Simulation summary

a-Ga-Zn-O (cation ratio Ga:Zn = 5:1), O atom (bonded to 3 Ga; 2.64 Å from the defect) (the lower in shift of 2 such) at an O vacancy with one H 4.0 Å away (charge +1; as H on metal; the missing O was bonded to 3 Ga; the metals nearest to the vacant site are Ga at 1.7 Å, Ga at 2.1 Å, Ga at 2.4 Å, Ga at 3.0 Å and Ga at 3.4 Å) by DFT (r2SCAN) (remark: not checked against measurements; a learned potential made the glass; includes a lasting rearrangement of the glass; without the cell's charged background, about 0.2 eV higher per unit of positive charge; with the core hole its sign may differ) -> initial-state contribution to the O 1s binding energy shift from the average over O atoms in the defect-free film -0.39 eV, initial-state O 1s core-level shift (CLS) from the same atom's binding energy in the pristine structure 0.12 eV